* SrLa₂O₄ (Cmcm, no. 63): GGA-PBEsol formation energy from the elements -3.20 eV atom⁻¹
* Ag4CuGaAs (P4/mmm): HSE06 (remark: doubtful: it relaxed to a cell whose proportions differ from the given one's by over 8%) formation energy from the elements 0.06 eV atom⁻¹
* GaAlB₂P₄ (Cm, no. 8): r²SCAN formation energy from the elements -0.36 eV atom⁻¹
* Zr₂Co₂Ag (Immm, no. 71): PET-OMat-S (machine-learned potential) formation energy from the elements -0.20 eV atom⁻¹
* Al₄TeSeS₂Br₄ (P1, no. 1): SCAN+rVV10 formation energy from the elements -1.21 eV atom⁻¹
* In₄AlP₅ (I4̄m2, no. 119): LAK (remark: doubtful: it includes the strain energy of another functional's geometry) formation energy from the elements -0.51 eV atom⁻¹
* TaVN₂ (Pmma, no. 51): r²SCAN formation energy from the elements -1.09 eV atom⁻¹
* LiTaRuSn (F4̄3m, no. 216): r²SCAN formation energy from the elements -0.40 eV atom⁻¹
* SbFeO₃ (Pm, no. 6): TM (remark: not the ground state) formation energy from the elements -1.28 eV atom⁻¹
* PbGe₂Si₅ (Cm, no. 8): HSE06 formation energy from the elements 0.15 eV atom⁻¹
* IrRh2Al3 (P4/mmm): LDA formation energy from the elements -1.08 eV atom⁻¹
* Nb₄V₂CN₅ (P3m1, no. 156): rev-vdW-DF2 (remark: doubtful: it includes the strain energy of another functional's geometry) formation energy from the elements -1.19 eV atom⁻¹
* InGaBi₂O₈ (P1̄, no. 2): optB86b-vdW (remark: doubtful: it includes the strain energy of another functional's geometry) formation energy from the elements -1.33 eV atom⁻¹
* CsLiCuAgBr4 (C2): PBEsol+SOC (remark: doubtful: it includes the strain energy of another functional's geometry) formation energy from the elements -1.05 eV atom⁻¹
* InAl₂PAs₂ (P3m1, no. 156): SCAN (remark: doubtful: it includes the strain energy of another functional's geometry) formation energy from the elements -0.52 eV atom⁻¹
* argyrodite Li₆PO₅Cl: r2SCAN+D4 formation energy from the elements -2.40 eV atom⁻¹
* MoIrGe (Imma): BEEF-vdW formation energy from the elements -0.05 eV atom⁻¹
* InPd₂Ga (Cmcm, no. 63): r2SCAN+SOC formation energy from the elements -0.54 eV atom⁻¹
* Ni5PtCu4Ga2 (C2/m): r²SCAN formation energy from the elements -0.17 eV atom⁻¹
* YAuNiGe₂ (I4̄m2, no. 119): LDA (remark: doubtful: it includes the strain energy of another functional's geometry) formation energy from the elements -0.59 eV atom⁻¹
* CaLaAuCu (Amm2, no. 38): SevenNet-0 (machine-learned potential) formation energy from the elements -0.51 eV atom⁻¹
* Ag₂ScAlO₄ (P3̄m1, no. 164), (1+1) SL: BEEF-vdW formation energy from the elements -2.13 eV atom⁻¹
* IrRhZnAl (F4̄3m, no. 216): r2SCAN+rVV10+SOC formation energy from the elements -0.74 eV atom⁻¹
* YSi₂TaO₈ (I4̄m2, no. 119): GGA-PBEsol formation energy from the elements -3.04 eV atom⁻¹
* Ni9CuAg2 (C2/m): r²SCAN formation energy from the elements 0.16 eV atom⁻¹
* Cu2GeS3 (Cmc21): vdW-DF (remark: doubtful: it includes the strain energy of another functional's geometry) formation energy from the elements -0.31 eV atom⁻¹ [expt.: Cu2GeS3 (Cc): formation enthalpy -226 kJ/mol (298 K, EMF)]
* InAl₃As₂SbP (Pm, no. 6): WC (remark: doubtful: it includes the strain energy of another functional's geometry) formation energy from the elements -0.30 eV atom⁻¹
* MgCu2Al3 (P4/mmm): GGA-PBEsol formation energy from the elements -0.12 eV atom⁻¹
* Ti2TaCd (Fm-3m): r²SCAN formation energy from the elements 0.13 eV atom⁻¹
* Mg₅ZnO₆ (Amm2, no. 38): TPSS (remark: doubtful: it includes the strain energy of another functional's geometry) formation energy from the elements -2.53 eV atom⁻¹
* La3Sb2S (P-3m1): r²SCAN formation energy from the elements -1.81 eV atom⁻¹
* Ga6As5Sb (P3m1): LAK (remark: doubtful: it includes the strain energy of another functional's geometry) formation energy from the elements -0.40 eV atom⁻¹